DFT results

C4H6N4O8 (space group #2)
functional: r2SCAN+rVV10
E(VB) − E(VB−1): 0.00 eV

KSb2 (space group #12)
functional: r2SCAN+rVV10
E(VB) − E(VB−1): 0.37 eV

ZnC2O4·4H2O (space group P3121)
functional: r2SCAN+rVV10
E(VB) − E(VB−1): 0.00 eV

C17H14O (space group #2)
functional: r2SCAN+rVV10
E(VB) − E(VB−1): 0.22 eV